Simulation summary

When tetragonal Cl2 F8 K1 in I422, #97 is calculated with r²SCAN, the Fermi-level DOS projected onto Cl 3p orbitals (per eV per Cl atom) is 2.55 and the Fermi-level DOS projected onto F 2p orbitals (per eV per F atom) is 0.75.

When tetragonal As8 Au3 O10 Y10 in I4, #79 is calculated with r²SCAN, the Fermi-level DOS projected onto Y 4d orbitals (per eV per Y atom) is 0.017, the Fermi-level DOS projected onto Au 5d orbitals (per eV per Au atom) is 0.073, the Fermi-level DOS projected onto As 4s orbitals (per eV per As atom) is 0.020, the Fermi-level DOS projected onto As 4p orbitals (per eV per As atom) is 0.11 and the Fermi-level DOS projected onto O 2p orbitals (per eV per O atom) is 0.002.

We ran r²SCAN on tetragonal Pt9 Sc1 Ti2 in P4/mmm, #123 and found that its Fermi-level DOS projected onto Sc 3d orbitals (per eV per Sc atom) is 0.042, its Fermi-level DOS projected onto Ti 3d orbitals (per eV per Ti atom) is 0.13 and its Fermi-level DOS projected onto Pt 5d orbitals (per eV per Pt atom) is 0.36.

We ran r²SCAN on hexagonal Ni1 Sc3 Te2 Zr3 in P-62m, #189 and found that its Fermi-level DOS projected onto Sc 3d orbitals (per eV per Sc atom) is 0.88, its Fermi-level DOS projected onto Zr 4d orbitals (per eV per Zr atom) is 0.76, its Fermi-level DOS projected onto Ni 3d orbitals (per eV per Ni atom) is 0.45, its Fermi-level DOS projected onto Te 5s orbitals (per eV per Te atom) is 0.006 and its Fermi-level DOS projected onto Te 5p orbitals (per eV per Te atom) is 0.037.

We ran r²SCAN on tetragonal Ag3 Al4 Y2 Zn1 in P-4m2, #115 and found that its Fermi-level DOS projected onto Y 4d orbitals (per eV per Y atom) is 0.84, its Fermi-level DOS projected onto Ag 4d orbitals (per eV per Ag atom) is 0.065, its Fermi-level DOS projected onto Zn 3d orbitals (per eV per Zn atom) is 0.013 and its Fermi-level DOS projected onto Al 3p orbitals (per eV per Al atom) is 0.39.

We ran r²SCAN on hexagonal Al3 La3 Ni1 Si2 in P-62m, #189 and found that its Fermi-level DOS projected onto La 5d orbitals (per eV per La atom) is 0.57, its Fermi-level DOS projected onto La 4f orbitals (per eV per La atom) is 0.063, its Fermi-level DOS projected onto Ni 3d orbitals (per eV per Ni atom) is 0.68, its Fermi-level DOS projected onto Al 3p orbitals (per eV per Al atom) is 0.26 and its Fermi-level DOS projected onto Si 3p orbitals (per eV per Si atom) is 0.19.

When tetragonal S4 Sc3 in I4/mmm, #139 is calculated with r²SCAN, the Fermi-level DOS projected onto Sc 3d orbitals (per eV per Sc atom) is 0.52 and the Fermi-level DOS projected onto S 3p orbitals (per eV per S atom) is 0.044.

We ran r2SCAN+rVV10 on orthorhombic S1 Se2 Y1 in Cmcm, #63 and found that its Fermi-level DOS projected onto Y 4d orbitals (per eV per Y atom) is 0.015, its Fermi-level DOS projected onto Se 4p orbitals (per eV per Se atom) is 0.24 and its Fermi-level DOS projected onto S 3p orbitals (per eV per S atom) is 0.019.

We ran r2SCAN+rVV10 on monoclinic Sb3 Se6 Sr1 in P21/m, #11 and found that its Fermi-level DOS projected onto Sr 4d orbitals (per eV per Sr atom) is 0.084, its Fermi-level DOS projected onto Sb 5s orbitals (per eV per Sb atom) is 0.17, its Fermi-level DOS projected onto Sb 5p orbitals (per eV per Sb atom) is 0.063 and its Fermi-level DOS projected onto Se 4p orbitals (per eV per Se atom) is 0.36.

When tetragonal Au2 Ca1 Pt1 in P4/mmm, #123 is calculated with r²SCAN, the Fermi-level DOS projected onto Ca 3d orbitals (per eV per Ca atom) is 0.097, the Fermi-level DOS projected onto Pt 5d orbitals (per eV per Pt atom) is 0.071 and the Fermi-level DOS projected onto Au 5d orbitals (per eV per Au atom) is 0.039.

When hexagonal Bi3 Pr5 in P63/mcm, #193 is calculated with r2SCAN+rVV10, the Fermi-level DOS projected onto Pr 5d orbitals (per eV per Pr atom) is 1.20, the Fermi-level DOS projected onto Bi 6s orbitals (per eV per Bi atom) is 0.006 and the Fermi-level DOS projected onto Bi 6p orbitals (per eV per Bi atom) is 0.085.

When tetragonal Ga3 La2 Mg1 Zn4 in P-4m2, #115 is calculated with r²SCAN, the Fermi-level DOS projected onto La 5d orbitals (per eV per La atom) is 0.73, the Fermi-level DOS projected onto La 4f orbitals (per eV per La atom) is 0.079, the Fermi-level DOS projected onto Zn 3d orbitals (per eV per Zn atom) is 0.011, the Fermi-level DOS projected onto Ga 4s orbitals (per eV per Ga atom) is 0.019 and the Fermi-level DOS projected onto Ga 4p orbitals (per eV per Ga atom) is 0.30.

When hexagonal Co1 Ho6 Te2 in P-62m, #189 is calculated with r2SCAN+rVV10, the Fermi-level DOS projected onto Ho 5d orbitals (per eV per Ho atom) is 0.94, the Fermi-level DOS projected onto Co 3d orbitals (per eV per Co atom) is 0.82, the Fermi-level DOS projected onto Te 5s orbitals (per eV per Te atom) is 0.008 and the Fermi-level DOS projected onto Te 5p orbitals (per eV per Te atom) is 0.061.

We ran r²SCAN on trigonal Cu4 Ni1 Pt7 in P-3m1, #164 and found that its Fermi-level DOS projected onto Ni 3d orbitals (per eV per Ni atom) is 0.52, its Fermi-level DOS projected onto Pt 5d orbitals (per eV per Pt atom) is 0.69 and its Fermi-level DOS projected onto Cu 3d orbitals (per eV per Cu atom) is 0.24.

When monoclinic Sc1 Si1 Zn11 in C2/m, #12 is calculated with r²SCAN, the Fermi-level DOS projected onto Sc 3d orbitals (per eV per Sc atom) is 0.73, the Fermi-level DOS projected onto Zn 3d orbitals (per eV per Zn atom) is 0.007 and the Fermi-level DOS projected onto Si 3p orbitals (per eV per Si atom) is 0.19.

We ran r2SCAN+rVV10 on hexagonal Au2 La3 Sb3 in P63/mmc, #194 and found that its Fermi-level DOS projected onto La 5d orbitals (per eV per La atom) is 0.13, its Fermi-level DOS projected onto La 4f orbitals (per eV per La atom) is 0.012, its Fermi-level DOS projected onto Au 5d orbitals (per eV per Au atom) is 0.016, its Fermi-level DOS projected onto Sb 5s orbitals (per eV per Sb atom) is 0.003 and its Fermi-level DOS projected onto Sb 5p orbitals (per eV per Sb atom) is 0.019.